Simulation summary

- CsPd₂S₃ [R-3m, no. 166]: r²SCAN+rVV10 shifted to the HSE06 gap computed optical absorption onset relative to Eg 0.04 eV, direct absorption onset at α = 10 μm⁻¹ 2.04 eV, direct absorption coefficient at 589 nm 19 per μm, ideal solar cell efficiency for a 0.5 μm thick absorber with direct absorption only 25.5 %